Compound  Symmetry  Case  Theory  Result
half-Heusler SnPtZr(110) surface  -  top layer SnPtZr, then SnPtZr, from the bulk band edges  HSE06 hybrid DFT  ionization potential 4.66 eV
CmHCl2  R3m  -  r2SCAN+rVV10  nearest neighbours (Cm–H) 2.21 Å; nearest neighbours (Cm–Cl) 2.84 Å
Al3Ag2Sr(10-11) surface  P6/mmm  top layer SrAl2, then Ag  r2SCAN meta-GGA  work function 3.36 eV
MgF2(010) surface  Pbcn  top layer 2 F, then Mg  r2SCAN meta-GGA  outer atoms move out from slab middle (F) 0.01 Å